Simulation summary

r2SCAN run on Th₅As₄Te (C2/m, No. 12) finished: net spin moment = 0.00 μB/atom
r2SCAN run on Al5Se8 (F-43m), (311) surface finished: E_surf = 0.22 J/m2
HSE06 run on Na₂HoMoO₄(AsO₄) (Ibca, No. 73) (remark: 4f levels left out) finished: calculated minimum vertical gap between the valence and conduction bands = 5.79 eV, calculated energy gap including spin-orbit interaction = 5.78 eV
r2SCAN run on Sr₃Ru₄Ge₄ (I-43m, No. 217), (321) surface finished: E_surf = 1.30 J/m2
PBEsol run on TaGe2 (P6222), (10-10) surface finished: work function Φ = 4.23 eV
r2SCAN run on WNi (P2₁/m, No. 11), (010) surface, NM calculation finished: E_surf = 3.03 J/m2
r2SCAN run on Cd₂GeSiP₄ (I-4, No. 82) finished: E_form = -0.23 eV/atom
r2SCAN+rVV10 run on ScBe₃As₃ (R-3, No. 148) finished: net spin moment = 0.00 μB/atom
r2SCAN+rVV10 run on Mg₃In₂Se₆ (R3, No. 146), (11-23) surface finished: E_surf = 0.58 J/m2
r2SCAN run on Sr6Mn3FeO14 (Amm2) (remark: the magnetic order is undecided) finished: maximum atomic magnetic moment μ_max = 3.09 μ_B, magnetization = 0.28 T, absolute DOS spin polarization at EF = 100 %, energy gain of the FM state over the most stable alternative spin configuration = -37 meV per magnetic atom
a fit to the RPA's screening (on r2SCAN's bands) run on Rb₂Pb₂Se₃ (C2/c, No. 15) finished: screening parameter μ = 1.11 Å⁻¹
r2SCAN run on SrInN (P4/nmm, No. 129) finished: net spin moment = 0.00 μB/atom